Compound	Symmetry	System	Theory	Result
fcc cobalt	-	hafnium substitutional (Hf$_{\mathrm{Co}}$), 12.5% Hf doping	r2SCAN+SOC	density of states within about 0.4 eV of the Fermi level 0.599 states/eV per atom; net spin moment of the cell 10.56 μB; largest spin moment on one atom 2.015 μB; largest orbital moment on one atom, in size 0.076 μB
Y4ZnGa3	Pmm2	Si substituting for Ga (site 3 of 3), 1 in 12	PBEsol	density of states within about 0.4 eV of the Fermi level 0.959 states/eV per atom
Sn$_{2}$AlMgSr	I$\bar{4}$m2	-	MGGAC	density of states within about 0.4 eV of the Fermi level 0.326 states/eV per atom
C15 Cr$_{2}$Hf	-	-	AM05	density of states within about 0.4 eV of the Fermi level 0.741 states/eV per atom